Crystal  Case  Functional  Remark  Result
bare TiN(100)  reaction Ru(EtCp)2 → C14H17Ru* + H* (by C-H scission, on the surface's metal atoms; Ru(EtCp)2 = bis(ethylcyclopentadienyl)ruthenium) at a full inhibitor layer of octylphosphonic acid (bound by OctPO3H2 → PC8H18O3* + ½ H2; 5.0 per nm²), less one molecule per cell,, 1.78 nm² cell, gas at 10 Pa  transition-state theory on rev-vdW-DF2//r²SCAN+rVV10  not checked against measurements; a lower path may exist; from a constrained structure, not a true saddle; its electronic state is in doubt; the final products' energy is unknown; with estimated vibrations  log10(net TOF / s⁻¹) at 150 °C, without competing reactions -38.3; log10(net TOF / s⁻¹) at 250 °C, without competing reactions -31.2; log10(net TOF / s⁻¹) at 350 °C, without competing reactions -26.3
hydroxylated wurtzite ZnO(0001), with 5.6 bridging OH per nm²  reaction [C4H9S]* + MoO2Cl2 → Cl* + [C4H9S]MoO2Cl at a full inhibitor layer of butanethiol (bound by BuSH + OH* → C4H9S* + H2O; 5.5 per nm²), less one molecule per cell,, 1.44 nm² cell, gas at 10 Pa  transition-state theory on optB88-vdW//r²SCAN+rVV10  not checked against measurements; from a constrained structure, not a true saddle; in the adsorbed product the ligand only bridges to the surface; other bonds change too; the polar slab has an unscreened field; the separated products may be too high; the top may be a constrained point on the way into the layer; with estimated vibrations  log10(net TOF / s⁻¹) at 250 °C, without competing reactions -5.1; log10(net TOF / s⁻¹) at 400 °C, without competing reactions -4.3; log10(net TOF / s⁻¹) at 550 °C, without competing reactions -3.7
amorphous Al2O3 with 7.2 F per nm²  reaction RuCp2 → Ru(C5H5)* + C5H5* (RuCp2 = bis(cyclopentadienyl)ruthenium), 1.11 nm² cell, gas at 10 Pa  transition-state theory on ωB97M-V//r²SCAN+rVV10  r2SCAN+rVV10 missed its lab check on sticking probabilities; a lower path may exist; a structure isn't fully relaxed; one patch of a glass that a learned potential made; the product can fall back, so it assumes a further step that takes 1 s; the slab has a lower form  log10(net TOF / s⁻¹) at 150 °C, without competing reactions -34.3; log10(net TOF / s⁻¹) at 250 °C, without competing reactions -30.2; log10(net TOF / s⁻¹) at 350 °C, without competing reactions -27.4; log10(net TOF / s⁻¹) at 450 °C, without competing reactions -25.3
bare Ru(0001)  reaction [C4H9S]* + AlEt3 → Et* + [C4H9S]AlEt2 (AlEt3 = triethylaluminium) at a full inhibitor layer of butanethiol (bound by BuSH → C4H9S* + ½ H2; 5.7 per nm²), less one molecule per cell,, 1.57 nm² cell, gas at 10 Pa  transition-state theory on r²SCAN+rVV10  not checked against measurements; no saddle was found; the products lie above the transition state; with estimated vibrations  log10(net TOF / s⁻¹) at 150 °C, without competing reactions -10.5; log10(net TOF / s⁻¹) at 250 °C, without competing reactions -7.6; log10(net TOF / s⁻¹) at 350 °C, without competing reactions -5.8
wurtzite CoO(0001) with 5.7 bridging OH per nm² (a model of cobalt's native oxide)  reaction [C4H9S]* + Ru(tmm)(CO)3 → [C4H9S]Ru(tmm)(CO)2* + CO (Ru(tmm)(CO)3 = tricarbonyl(trimethylenemethane)ruthenium) at a full inhibitor layer of butanethiol (bound by BuSH + OH* → C4H9S* + H2O; 5.7 per nm²), 1.40 nm² cell, gas at 10 Pa  transition-state theory on HSE06-D3(BJ)//r²SCAN+rVV10  not checked against measurements; from a constrained structure, not a true saddle; the final products' energy is unknown; with estimated vibrations  log10(net TOF / s⁻¹) at 150 °C, without competing reactions -74.4; log10(net TOF / s⁻¹) at 250 °C, without competing reactions -60.3; log10(net TOF / s⁻¹) at 350 °C, without competing reactions -50.7
bare Cu(111)  reaction C3H4F3S* → C3H4F3* + S* at a full inhibitor layer of CF3C2H4SH (bound by CF3C2H4SH → C3H4SF3* + ½ H2; 6.1 per nm²), 1.48 nm² cell  transition-state theory on r²SCAN+rVV10  this method missed its lab check on layers' densities and losses; a structure isn't fully relaxed; the product can fall back, so it assumes a further step that takes 1 s; the products may lie far above their lowest places; with estimated vibrations  log10(net TOF / s⁻¹) at 150 °C, without competing reactions -15.4; log10(net TOF / s⁻¹) at 250 °C, without competing reactions -12.6; log10(net TOF / s⁻¹) at 350 °C, without competing reactions -10.6; log10(net TOF / s⁻¹) at 450 °C, without competing reactions -9.2
amorphous HfO2 surface bearing 6.7 OH groups per nm²  reaction [C7H7N]H* + Hf(NMe2)4 → [C7H7N]Hf(NMe2)3* + HNMe2 (Hf(NMe2)4 = tetrakis(dimethylamido)hafnium) at a full inhibitor layer of p-toluidine (bound by toluidine + OH* → C7H8N* + H2O; 4.2 per nm²), less one molecule per cell,, in-plane cell area 1.19 nm², pressure of the gas 10 Pa  transition-state theory on ωB97M-V//r²SCAN+rVV10  not checked against measurements; an unconfirmed saddle; one patch of a glass that a learned potential made; other bonds change too; with estimated vibrations  log10(net TOF / s⁻¹) at 150 °C, without competing reactions -17.6; log10(net TOF / s⁻¹) at 250 °C, without competing reactions -15.4; log10(net TOF / s⁻¹) at 350 °C, without competing reactions -13.9
clean (110) facet of Mo  reaction [C8H17O3P]H* + MoO2Cl2 → [C8H17O3P]MoOCl2(OH)* at a full inhibitor layer of octylphosphonic acid (bound by OctPO3H2 → PC8H18O3* + ½ H2; 5.9 per nm²), less one molecule per cell,, in-plane cell area 1.54 nm², pressure of the gas 10 Pa  transition-state theory on rev-vdW-DF2//r²SCAN+rVV10  not checked against measurements; an unconfirmed saddle; other bonds change too; the product can fall back, so it assumes a further step that takes 1 s; the reference layer relaxed to a lower form; with estimated vibrations  log10(net TOF / s⁻¹) at 250 °C, without competing reactions -12.8; log10(net TOF / s⁻¹) at 400 °C, without competing reactions -13.2; log10(net TOF / s⁻¹) at 550 °C, without competing reactions -13.3
a-Si3N4 surface bearing 4.3 NH2 groups and 4.3 NH groups per nm²  reaction N-H* + MoCl5 → N-MoCl4* + HCl at a full inhibitor layer of butyltrihydroxysilane (bound by Si(nBu)(OH)3 + NH2* → SiC4H11O3* + NH3; 3.4 per nm²), in-plane cell area 1.16 nm², pressure of the gas 10 Pa  transition-state theory on optB88-vdW//r²SCAN+rVV10  not checked against measurements; a higher saddle may lie on the way; from a constrained structure, not a true saddle; its edge-sharing tetrahedra may be unusually reactive; its electronic state is in doubt; one patch of a glass that a learned potential made; the separated products may be too high; the slab has a lower form; with estimated vibrations  log10(net TOF / s⁻¹) at 250 °C, without competing reactions -24.3; log10(net TOF / s⁻¹) at 400 °C, without competing reactions -19.4; log10(net TOF / s⁻¹) at 550 °C, without competing reactions -16.2
Si0.5Ge0.5(100), with OH on each dimer's Si and H on its Ge, on alternate sides of the row  reaction MoO2Cl2 → MoOCl2(H)* + O* (in which the surface's Si-Ge bond parts, with what it took from the surface in brackets) at a full inhibitor layer of (dimethylamino)trimethylsilane (bound by SiMe3(NMe2) + H* → SiC3H9* + C2H7N; 3.3 per nm²), less one molecule per cell,, 1.22 nm² cell, gas at 10 Pa  transition-state theory on HSE06-D3(BJ)//r²SCAN+rVV10  not checked against measurements; a structure isn't fully relaxed; from a constrained structure, not a true saddle; one random arrangement of the alloy; other bonds change too; the product can fall back, so it assumes a further step that takes 1 s; with estimated vibrations  log10(net TOF / s⁻¹) at 250 °C, without competing reactions -3.5; log10(net TOF / s⁻¹) at 400 °C, without competing reactions -4.2; log10(net TOF / s⁻¹) at 550 °C, without competing reactions -6.1
Ru(EtCp)(NC4H4)-exposed amorphous SiO2 (4.1 OH·nm⁻²) carrying O-Ru(EtCp)* from reaction with O-H*, with pyrrole released  reaction Ru(EtCp)* + H2 → RuH(EtCp)* + H* (with that H on an atom that held the fragment), in-plane cell area 1.45 nm², pressure of the gas 10 Pa  transition-state theory on rev-vdW-DF2//r²SCAN+rVV10  not checked against measurements; no saddle was found; one patch of a glass that a learned potential made; the precursor's own reaction is doubtful; the product can fall back, so it assumes a further step that takes 1 s; the slab has a lower form  log10(net TOF / s⁻¹) at 150 °C, without competing reactions -17.9; log10(net TOF / s⁻¹) at 250 °C, without competing reactions -16.5; log10(net TOF / s⁻¹) at 350 °C, without competing reactions -15.6; log10(net TOF / s⁻¹) at 450 °C, without competing reactions -14.9
clean (110) facet of W  reaction Hf(NMe2)4 → Hf(NMe2)3* + NMe2* (Hf(NMe2)4 = tetrakis(dimethylamido)hafnium) at a full inhibitor layer of butanethiol (bound by BuSH → C4H9S* + ½ H2; 6.1 per nm²), in-plane cell area 1.48 nm², pressure of the gas 10 Pa  transition-state theory on optB88-vdW//r²SCAN+rVV10  not checked against measurements; from a constrained structure, not a true saddle; the final products' energy is unknown; with estimated vibrations  log10(net TOF / s⁻¹) at 150 °C, without competing reactions -105.7; log10(net TOF / s⁻¹) at 250 °C, without competing reactions -86.8; log10(net TOF / s⁻¹) at 350 °C, without competing reactions -74.0
(110)-oriented silicon terminated with one hydrogen per topmost surface atom  reaction Si-H* + HfCl4 → Si-Cl* + HfHCl3, in-plane cell area 1.25 nm², pressure of the gas 10 Pa  transition-state theory on ωB97M-V//r²SCAN+rVV10  r2SCAN+rVV10 missed its lab check on sticking probabilities  log10(net TOF / s⁻¹) at 150 °C, without competing reactions -13.6; log10(net TOF / s⁻¹) at 250 °C, without competing reactions -11.1; log10(net TOF / s⁻¹) at 350 °C, without competing reactions -9.3; log10(net TOF / s⁻¹) at 450 °C, without competing reactions -8.1
bare TiSi2(001) in the C54 phase  reaction C2H5O* → C2H5* + O* at a full inhibitor layer of ethanol (bound by EtOH → C2H5O* + H*; 5.1 per nm²), 1.57 nm² surface unit cell  transition-state theory on r²SCAN+rVV10  this method missed its lab check on layers' densities and losses; a lower path may exist; other bonds change too; the loss may only thin the layer; the product can fall back, so it assumes a further step that takes 1 s; the products may lie far above their lowest places; the slab has a lower form; with estimated vibrations  log10(net TOF / s⁻¹) at 150 °C, without competing reactions -5.6; log10(net TOF / s⁻¹) at 250 °C, without competing reactions -1.9; log10(net TOF / s⁻¹) at 350 °C, without competing reactions -0.3; log10(net TOF / s⁻¹) at 450 °C, without competing reactions -0.2
amorphous WO3 with 4.1 OH per nm² (a model of tungsten's native oxide)  reaction O-[C5H13O2Si]* + HfCl4 → O-HfCl3* + [C5H13O2Si]Cl at a full inhibitor layer of trimethoxy(propyl)silane (bound by Si(nPr)(OMe)3 + H* → SiC5H13O2* + CH4O; 2.0 per nm²), 1.46 nm² cell, gas at 10 Pa  transition-state theory on rev-vdW-DF2//r²SCAN+rVV10  not checked against measurements; from a constrained structure, not a true saddle; one patch of a glass that a learned potential made; the separated products may be too high; with estimated vibrations  log10(net TOF / s⁻¹) at 150 °C, without competing reactions -21.9; log10(net TOF / s⁻¹) at 250 °C, without competing reactions -17.8; log10(net TOF / s⁻¹) at 350 °C, without competing reactions -15.0
hydroxylated monoclinic ZrO2(-111), with 4.5 bridging OH per nm², carrying the product of O-H* + Ru(EtCp)(dmpd) → O-Ru(EtCp)* + Hdmpd  reaction Ru(EtCp)* + H2 → RuH(EtCp)* + H* (with that H on an atom that held the fragment), in-plane cell area 1.33 nm², pressure of the gas 10 Pa  transition-state theory on rev-vdW-DF2//r²SCAN+rVV10  not checked against measurements; a barrierless path may exist; includes a rearrangement of the surface; the adsorbed and transition states count from slightly different forms of the surface; the product can fall back, so it assumes a further step that takes 1 s; the reference surface relaxed to a lower form; the surface rearranged as it relaxed; with estimated vibrations  log10(net TOF / s⁻¹) at 150 °C, without competing reactions -5.1; log10(net TOF / s⁻¹) at 250 °C, without competing reactions -6.1; log10(net TOF / s⁻¹) at 350 °C, without competing reactions -6.8; log10(net TOF / s⁻¹) at 450 °C, without competing reactions -7.3
clean (0001) facet of Co  reaction Si(nPr)(OMe)3 → C6H15O3Si* + H* (by C-H scission; Si(nPr)(OMe)3 = trimethoxy(propyl)silane), in-plane cell area 1.47 nm², pressure of the gas 10 Pa  transition-state theory on optB88-vdW//r²SCAN+rVV10  r2SCAN+rVV10 missed its lab check on sticking probabilities; assumes that the H is carried off  log10(net TOF / s⁻¹) at 150 °C, without competing reactions 2.8; log10(net TOF / s⁻¹) at 250 °C, without competing reactions 1.7; log10(net TOF / s⁻¹) at 350 °C, without competing reactions 0.9; log10(net TOF / s⁻¹) at 450 °C, without competing reactions 0.4
amorphous MoO3 with 4.1 OH per nm² (a model of molybdenum's native oxide), carrying the product of O-H* + MoO2(acac)2 → O-MoO2(acac)* + Hacac  reaction MoO2(acac)* + H2 → MoHO(OH)(acac)*, 1.46 nm² cell, gas at 10 Pa  transition-state theory on HSE06-D3(BJ)//r²SCAN+rVV10  not checked against measurements; a structure isn't fully relaxed; one patch of a glass that a learned potential made; the precursor's own reaction is doubtful; the product can fall back, so it assumes a further step that takes 1 s; with estimated vibrations  log10(net TOF / s⁻¹) at 150 °C, without competing reactions -16.7; log10(net TOF / s⁻¹) at 250 °C, without competing reactions -15.4; log10(net TOF / s⁻¹) at 350 °C, without competing reactions -14.6; log10(net TOF / s⁻¹) at 450 °C, without competing reactions -14.0
hydroxylated hexagonal La2O3(0001), with 10.0 OH per nm²  reaction [C4H9S]* + Hf(NMe2)4 → NMe2* + [C4H9S]Hf(NMe2)3 (Hf(NMe2)4 = tetrakis(dimethylamido)hafnium) at a full inhibitor layer of butanethiol (bound by BuSH + OH* → C4H9S* + H2O; 5.8 per nm²), 1.20 nm² cell, gas at 10 Pa  transition-state theory on ωB97M-V//r²SCAN+rVV10  not checked against measurements; from a constrained structure, not a true saddle; the final products' energy is unknown; the slab has a lower form; the surface has many forms, and lower ones may exist; with estimated vibrations  log10(net TOF / s⁻¹) at 150 °C, without competing reactions -108.7; log10(net TOF / s⁻¹) at 250 °C, without competing reactions -89.5; log10(net TOF / s⁻¹) at 350 °C, without competing reactions -76.4